formula	system	theory	remark	surface energy σ [J/m2]
beta-TiCu₄ (100) surface	4.5 Å thick film	HSE	doubtful: it includes the strain energy of another functional's geometry	1.55